Within rev-vdW-DF2, the Ti-Ta-Nb-W compound TiTaNb2W4 (C2/m) (remark: doubtful: it includes the strain energy of another functional's geometry) is found to have a formation energy of -0.03 eV per atom.

Pb3Zn3Se5Te (P3m1) was studied in PET-OMAD-S (machine-learned potential), where its formation energy equals -0.40 eV per atom.

ordered Sr0.5Ca0.5MoO4 (I-4) was studied in r2SCAN+D3(BJ)-ATM, where its formation energy equals -2.78 eV per atom.

Within r2SCAN, the Sc-Ni-Ga compound Sc2NiGa (P4/mmm) is found to have a formation energy of -0.59 eV per atom.

Within HSE06, potassium zinc antimonide (KZnSb) (P63/mmc) is found to have a formation energy of -0.48 eV per atom.

Within PET-OMat-S (machine-learned potential), lanthanum ruthenium iridium boride (LaRuIrB2) (I-4m2) is found to have a formation energy of -0.60 eV per atom.

the Al-Au compound AlAu3 (Pm-3m) was studied in RPA@r2SCAN, where its formation energy equals -0.17 eV per atom.

Within r2SCAN, rubidium vanadium nitride (RbVN2) (I-42d) is found to have a formation energy of -0.95 eV per atom.

the Ba-Pt-Cu compound BaPt2Cu4 (I4/mmm) was studied in r2SCAN, where its formation energy equals -0.19 eV per atom.

Within SevenNet-0+D3(BJ) (machine-learned potential), PbSbO2I (P21/m) (remark: doubtful: it relaxed to a cell whose proportions differ from the given one's by over 8%) is found to have a formation energy of -1.27 eV per atom.

Within r2SCAN, lanthanum cobalt silicide (LaCoSi) (P4/nmm) is found to have a formation energy of -0.65 eV per atom.

magnesium sulfide (Mg6S5) (C2/m) was studied in N12, where its formation energy equals -1.05 eV per atom.

BaLaAl2Ge2 (P-3m1) was studied in AM05 (remark: doubtful: it includes the strain energy of another functional's geometry), where its formation energy equals -0.56 eV per atom.

calcium silver sulfide (CaAg2S2) (P-3m1) was studied in HSE06, where its formation energy equals -0.99 eV per atom.

ordered Sc0.5Ga0.25Al0.25N (P4/mmm) was studied in PBEsol, where its formation energy equals -1.31 eV per atom.

Within N12, cobalt palladium phosphide (CoPdP) (P4/nmm) is found to have a formation energy of -0.82 eV per atom.

Within r2SCAN, the Sc-Au-Cu compound Sc3Au2Cu (P4/mmm) is found to have a formation energy of -0.68 eV per atom.

MgGeO2 (P63mc) was studied in rVV10, where its formation energy equals -1.83 eV per atom.

HfAuAl (F-43m) was studied in PBEsol, where its formation energy equals -0.55 eV per atom.

Within rVV10, SbBiTeSe2 (Cm) is found to have a formation energy of -0.24 eV per atom.

Within PET-OMat-S (machine-learned potential), Au2PdInSb (P3m1) is found to have a formation energy of -0.14 eV per atom.

the Hf-Mo-In compound Hf2MoIn (P4/mmm) was studied in PBEsol, where its formation energy equals -0.24 eV per atom.

Within mBEEF, zinc carbide (Zn2C) (P63/mmc) (remark: doubtful: it includes the strain energy of another functional's geometry) is found to have a formation energy of 0.99 eV per atom.

cadmium lead arsenide (CdPbAs2) (I-42d) was studied in PBEsol, where its formation energy equals 0.07 eV per atom.

ordered CsYMg0.5Zn0.5Se3 (Amm2) was studied in MS-B86bl (remark: doubtful: it includes the strain energy of another functional's geometry), where its formation energy equals -1.54 eV per atom.

Within PBEsol, Ti2VCN2 (Imm2) is found to have a formation energy of -1.40 eV per atom.

ordered TlGaS1.5Se0.5 (Cm) was studied in r2SCAN (remark: doubtful: it includes the strain energy of another functional's geometry), where its formation energy equals -0.70 eV per atom.

Al3PAs2 (I4/mmm) was studied in r2SCAN, where its formation energy equals -0.29 eV per atom.

Within LDA, the Hf-Ir-Cu-Al compound HfIrCuAl (F-43m) is found to have a formation energy of -0.65 eV per atom.

zinc nickel gold nitride (ZnNi2AuN) (P4/mmm) was studied in r2SCAN+rVV10, where its formation energy equals -0.06 eV per atom.

InSb3Se3Te3 (Pm) was studied in rVV10, where its formation energy equals -0.21 eV per atom.

Mg2PbSnSe4 (Pmm2) was studied in HSE06, where its formation energy equals -0.90 eV per atom.